{"formula": "AgZn2Ga", "sg": "R3m", "xc": "DFT-r2SCAN", "electrons per atom (filled shells, Ag 4d)": 9.9, "band centre from the Fermi level (filled shells, Ag 4d) [eV]": -5.36, "electrons per atom (filled shells, Zn 3d)": 10, "band centre from the Fermi level (filled shells, Zn 3d) [eV]": -7.84, "electrons per atom (filled shells, Ga 4s)": 1.4, "band centre from the Fermi level (filled shells, Ga 4s) [eV]": -6.00}
{"formula": "PdGeBi", "sg": "C2/m", "xc": "DFT-r2SCAN", "nearest neighbours (Pd–Ge) [Å]": 2.52, "nearest neighbours (Pd–Bi) [Å]": 2.82}
{"formula": "Sb2TeS2", "sg": "No. 166", "xc": "GW (G₀W₀@r2SCAN)", "calculated band gap [eV]": 1.16}
{"formula": "Sr2ZnZrSe5", "sg": "Cmc21", "xc": "r2SCAN+rVV10", "shear modulus [GPa]": 27.5, "Young's modulus [GPa]": 69.4, "Poisson ratio": 0.26, "density [g/cm³]": 5.26, "hydrostatic bulk modulus [GPa]": 47.7, "universal anisotropy index": 0.41}
{"formula": "Ca2Au3Ga4Bi", "sg": "No. 115", "xc": "DFT-r2SCAN", "resistivity times mean free path along worst axis [×10⁻¹⁶ Ω m²]": 34.7}
{"formula": "LiNbO3", "sg": "C2/c", "xc": "DFT-r2SCAN", "shear modulus [GPa]": 20.7, "Young's modulus [GPa]": 57.1, "Poisson ratio": 0.38, "density [g/cm³]": 4.09, "hydrostatic bulk modulus [GPa]": 69.6, "universal anisotropy index": 40, "experiment": "LiNbO3 (R3c): Young's modulus = 170 GPa, Poisson's ratio = 0.25, density = 4.61 g/cm³; LiNbO3 (trigonal, R3c): shear modulus = 66.2 GPa (single crystal, 293 K, Hill average of single-crystal constants, adiabatic, resonance), bulk modulus = 117.38 GPa (single crystal, 298 K, Hill average of single-crystal constants, adiabatic, ultrasonic pulse)"}
{"formula": "Ti6Ru5Ga", "sg": "Immm", "xc": "DFT-r2SCAN", "mean interband ε2 from 800 to 2500 nm": 33}
{"formula": "BaPdIn5", "sg": "P4/mmm", "xc": "DFT-r2SCAN", "nearest neighbours (Pd–In) [Å]": 2.85, "nearest neighbours (Ba–In) [Å]": 3.43}
{"formula": "CsLiAuSb", "sg": "R3m", "xc": "r2SCAN+rVV10", "electrons per atom (filled shells, Cs 5p)": 6.0, "band centre from the Fermi level (filled shells, Cs 5p) [eV]": -10.64, "electrons per atom (filled shells, Au 5d)": 9.8, "band centre from the Fermi level (filled shells, Au 5d) [eV]": -5.15, "electrons per atom (filled shells, Sb 5s)": 1.7, "band centre from the Fermi level (filled shells, Sb 5s) [eV]": -10.03}
{"formula": "FeRu3Si2", "sg": "P4/mmm", "xc": "DFT-r2SCAN", "unscreened plasma energy of free electrons [eV]": 5.02, "least unscreened plasma energy over polarisations [eV]": 2.00, "sunlight absorbed by an opaque piece [%]": 45, "daylight through a 10 nm film [%]": 21, "width of hyperbolic range [eV]": 0.40, "mean interband ε2 from 800 to 2500 nm": 16}
{"formula": "Li4CrNbW2O12", "sg": "P1", "xc": "r2SCAN+U", "electron density of states mass [m_e]": 3.9, "effective density of conduction states at 300 K [per cm³]": 1.9e+20, "distance to the next conduction band of its spin [eV]": 0.01, "hole mass [m_e]": 8.5, "hole density of states mass [m_e]": 10, "effective density of valence states at 300 K [per cm³]": 8.1e+20}
{"formula": "C2HK5N4", "sg": "No. 130", "xc": "r2SCAN+rVV10", "shear modulus [GPa]": 14.4, "Young's modulus [GPa]": 37.2, "Poisson ratio": 0.29, "density [g/cm³]": 2.09, "hydrostatic bulk modulus [GPa]": 30.1, "universal anisotropy index": 0.36}
{"formula": "lead tellurate (PbTeO4)", "sg": "No. 15", "xc": "DFT-r2SCAN", "nearest neighbours (Te–O) [Å]": 1.87, "nearest neighbours (Pb–O) [Å]": 2.34}
{"formula": "Na2MnSnCl6", "sg": "No. 146", "xc": "r2SCAN+U+rVV10", "mean electron mass [electron masses]": 3.00}
{"formula": "LaAgZn2Al", "sg": "Imm2", "xc": "DFT-r2SCAN", "bulk modulus [GPa]": 77}
{"formula": "RbBa(NH2)3", "sg": "No. 15", "xc": "DFT-r2SCAN", "elastic constant (C46) [GPa]": -2.0}
{"formula": "CaLaInAl", "sg": "F-43m", "xc": "DFT-r2SCAN", "electrons per atom (filled shells, In 5p)": 2.3, "band centre from the Fermi level (filled shells, In 5p) [eV]": -1.63, "electrons per atom (filled shells, Al 3p)": 2.3, "band centre from the Fermi level (filled shells, Al 3p) [eV]": -1.50}
{"formula": "Hf2ZrC2", "sg": "No. 166", "xc": "DFT-r2SCAN", "bulk modulus [GPa]": 163}
{"formula": "Pd2CuSi4", "sg": "No. 166", "xc": "DFT-r2SCAN", "mean Bader charge (Pd) [e]": -0.77, "mean Bader charge (Cu) [e]": -0.25, "mean Bader charge (Si) [e]": 0.45}
{"formula": "V4CP2N", "sg": "No. 164", "xc": "DFT-r2SCAN", "field gradient Vzz (C) [×10²¹ V/m²]": 0.38, "field gradient's asymmetry (C)": 0.00, "field gradient Vzz (P) [×10²¹ V/m²]": -3.73, "field gradient's asymmetry (P)": 0.00, "field gradient Vzz (N) [×10²¹ V/m²]": 0.24, "field gradient's asymmetry (N)": 0.00}
{"formula": "copper diselenide (CuSe2)", "sg": "No. 194", "xc": "DFT-r2SCAN", "interband ε2 (0.5 eV)": 35, "interband ε2 (0.75 eV)": 17, "interband ε2 (1 eV)": 11, "interband ε2 (1.25 eV)": 9.1, "interband ε2 (1.5 eV)": 11, "interband ε2 (2 eV)": 17}
{"formula": "C14H18O7", "sg": "No. 4", "xc": "r2SCAN+rVV10", "nearest neighbours (H–O) [Å]": 0.98, "nearest neighbours (C–H) [Å]": 1.08, "nearest neighbours (C–O) [Å]": 1.21, "nearest neighbours (C–C) [Å]": 1.39}
{"formula": "LaRhCuGaSn", "sg": "No. 129", "xc": "DFT-r2SCAN", "mean Bader basin volume (La) [Å³]": 22.5, "mean Bader basin volume (Rh) [Å³]": 22.4, "mean Bader basin volume (Cu) [Å³]": 16.8, "mean Bader basin volume (Ga) [Å³]": 15.5, "mean Bader basin volume (Sn) [Å³]": 24.6}
{"formula": "LaAg6Zn2", "sg": "No. 123", "xc": "DFT-r2SCAN", "bulk modulus [GPa]": 84}
{"formula": "K3MnSc3Se8", "sg": "No. 166", "xc": "r2SCAN+rVV10", "calculated band gap [eV]": 0.20}
{"formula": "K4CdPd3O8", "sg": "No. 12", "xc": "DFT-r2SCAN", "mean Bader charge (K) [e]": 0.82, "mean Bader charge (Cd) [e]": 1.21, "mean Bader charge (Pd) [e]": 1.23, "mean Bader charge (O) [e]": -1.02}
{"formula": "Cs2PtCl4F2", "sg": "No. 139", "xc": "r2SCAN+rVV10", "quadrupole coupling size (Cl) [MHz]": 51.8, "highest NQR line (Cl) [MHz]": 25.9, "field gradient Vzz (F) [×10²¹ V/m²]": 22.1, "field gradient's asymmetry (F)": 0.00}
{"formula": "CaSc3S4", "sg": "No. 65", "xc": "DFT-r2SCAN", "colour CIELAB (L*)": 69, "colour CIELAB (a*)": 15, "colour CIELAB (b*)": 74, "colour CIELAB (C*)": 75}
{"formula": "Sc2InSe", "sg": "R3m", "xc": "DFT-r2SCAN", "resistivity times mean free path along worst axis [×10⁻¹⁶ Ω m²]": 32.1, "spin polarisation of current [%]": -12}
{"formula": "BaAuSi", "sg": "No. 187", "xc": "DFT-r2SCAN", "plasma frequency [eV]": 4.50, "rms Fermi velocity [×10⁵ m/s]": 5.80, "resistivity times mean free path [×10⁻¹⁶ Ω m²]": 17.1, "lowest plasma frequency [eV]": 1.35, "highest plasma frequency [eV]": 5.43, "resistivity times mean free path along best axis [×10⁻¹⁶ Ω m²]": 12.3}
{"formula": "C24H24N2O8", "sg": "No. 2", "xc": "r2SCAN+rVV10", "elastic constant (C24) [GPa]": -3.7, "elastic constant (C25) [GPa]": -0.4, "elastic constant (C26) [GPa]": 0.5, "elastic constant (C34) [GPa]": 4.0, "elastic constant (C35) [GPa]": -2.9, "elastic constant (C36) [GPa]": -1.5}
{"formula": "BaMgAu2", "sg": "Pnma", "xc": "DFT-r2SCAN", "calculated band gap with spin-orbit coupling [eV]": 0.00}